Calculated properties

We ran r²SCAN on VFe3Si2 (P-3m1, no. 164) and found that its CIELAB chroma C*_ab is 3, its CIELAB L* is 79, its CIE a* is 1, its colour coordinate b* is -3, its α_sol (flat surface) is 46 % and its daylight transmittance at a film thickness of 10 nm is 13 %.
When a (20-21) slab of Hf3OsCu2 (P-3m1, no. 164) is calculated with r²SCAN, the vacuum work function is 3.30 eV.
When Sc2Ti2N3 (C2/m, no. 12) is calculated with linear response in r2SCAN, the EPC constant λ is 0.34.
When β-arsenic tritelluride (R-3m, no. 166) is calculated with strained cells' stresses (r2SCAN+rVV10), the input longitudinal modulus for the AMSET calculation is 64 GPa.
We ran r²SCAN on CaPb2RuO6 (P2_1/c, no. 14) and found that its V/N is 13.7 Å³/atom.
When Sc2Pd5Ag (Pbam) is calculated with r2SCAN, from the optical spectrum, the conduction-electron plasma energy is 4.13 eV.
We ran r²SCAN on Mn3WO6 (R-3) (remark: without scattering by spins) and found that its a-axis lattice thermal conductivity at 300 K (r2SCAN, phonon BTE) is 2.00 W/m-K, its phonon thermal conductivity along b at 300 K from r²SCAN Boltzmann transport calculations is 2.00 W/m-K, its c-axis κ_lat at 300 K from first-principles Boltzmann transport (r²SCAN) is 1.62 W/m-K, its κ_L (avg., isotopically pure, 300 K, r2SCAN-BTE) is 1.88 W/m-K and its largest eigenvalue of κ_lat (r2SCAN, phonon BTE, T = 300 K) is 2.00 W/m-K.
When BaZnO2 (barium zincate) (P3_121, no. 152) is calculated with r²SCAN, the high-frequency dielectric constant is 3.88.
When a (1 0 1) slab of Sr2ZnIrO6 (I4/m, no. 87) is calculated with r²SCAN (remark: may be polar), the E_surf is 1.27 J/m².
When pyroxene-type BiGaO3 (wavelength: 589) is calculated with HSE06 with independent particles, at long wavelengths, the static refractive index (HSE06, independent-particle approximation) is 2.08 and the static birefringence Δn (HSE06, IPA) is 0.077.
We ran HSE06 on Cu3AsTe4 (I-42m) and found that its calculated band gap E_g is 0.00 eV.
We ran r²SCAN on the (01-12) surface of Ti3Co4Zn (R-3m) and found that its E_surf is 2.64 J/m².
We ran r²SCAN on Nd4OsIn (F-43m, no. 216) (remark: 4f moments left out) and found that its magnetic moment is 0.00 μB/atom.
When Ta12MoO33 (C2) is calculated with HSE06, the calculated lowest direct bandgap is 4.17 eV, the mass per unit volume is 7.32 g/cc and the formation energy with respect to competing phases is -19 meV per atom.
We ran Boltzmann equation in r2SCAN+rVV10 on MgCd2ZnSe4 (I-4, no. 82) and found that its relative coherence contribution to the lattice thermal conductivity at 300 K (BTE, r2SCAN) is 2.00 %, its lattice thermal conductivity anisotropy ratio κ_max/κ_min at 300 K (BTE, r2SCAN) is 1.09, its lattice contribution to the thermal conductivity along the least conducting axis at 300 K, calculated by solving the BTE with the r²SCAN functional is 4.80 W/m-K, its average frequency-normalised phonon linewidth at 300 K (Boltzmann transport, r2SCAN) is 1.50 % and its direction-averaged lattice thermal conductivity κ_L at 300 K from dispersion-corrected r2SCAN is 5.07 W/m-K.
When the (001) surface of BaSm2O4 (Pnma) is calculated with r²SCAN, the E_surf is 0.84 J/m².